Computed values

trigonal Al2Co8MoW (P3m1) by r²SCAN (remark: doubtful) -> formation energy -0.05 eV per atom
hexagonal MnBaCO3F2 (P6_3/m), antiferromagnetic order between adjacent (0001) planes by HSE -> calculated band gap 5.62 eV
rhombohedral WTa6 (R-3) by EAM (force field) -> volume 17.6 Å³ per atom
tetragonal AlZnPd2Sr (I-4m2) by PET-OMat-S (machine-learned potential) -> lowest optical phonon at the zone centre (negative if imaginary) 82.91 cm⁻¹
cubic C4H6AuF6N2P (Pa-3), uniaxial strain ε = +2% along [110] by r2SCAN+D3(BJ) (remark: doubtful: the cells may differ in a second way, such as a distortion that only some of them made, so their differences needn't come from the stated change) -> electron effective mass 2.91 electron masses
SrPbGe2O6 (Fm-3m) by SCAN0 -> calculated band gap 2.36 eV
hexagonal Pt3PdCo4 (P-6m2), fixed Co4Ni3Pd cell by PBEsol+SOC -> density of states within about 0.2 eV of the Fermi level 0.881 states/eV per atom, largest spin moment on one atom 1.717 μB, largest orbital moment on one atom, in size 0.054 μB
tetragonal NiAu5Ir4 (P4/mmm) by BEEF-vdW (remark: doubtful: it includes the strain energy of another functional's geometry) -> formation energy 0.46 eV per atom
monoclinic ordered In0.2Ga0.8P (Cm), fixed InGa4As5 cell by GGA-PBEsol -> calculated smallest direct gap 0.566 eV
monoclinic Be2Si2BiAs3 (C2) by SevenNet-l3i5 (machine-learned potential) -> lowest optical phonon at the zone centre (negative if imaginary) 76.71 cm⁻¹
orthorhombic GaHg3Sr4 (Pmm2) by GGA-PBEsol -> lowest optical phonon at the zone centre (negative if imaginary) 27.12 cm⁻¹
rhombohedral perovskite AlBiO3, (10-10)-plane biaxial strain: -1% by GGA-PBEsol (remark: doubtful) -> hole mass (harmonic mean over directions) 1.354 m_e
orthorhombic Mn4V3Si (Pmmm) by SOGGA (remark: doubtful) -> magnetic moment 0.17 μB per atom
monoclinic Cu3Ni4Co (P2/m), (001) plane strained biaxially by +2%, remaining dimensions unchanged by GGA-PBEsol -> mean distance to the nearest neighbour 2.462 Å, shortest distance from Co to its first shell of neighbours 2.431 Å, longest distance from Co to its first shell of neighbours 2.526 Å
orthorhombic MgLi2Cl2Br2 (Cmmm) by DFT-LDA -> electron effective mass 0.31 electron masses
cubic Fe3NbTe4 (P-43m) by HSE -> magnetic moment 1.12 μB per atom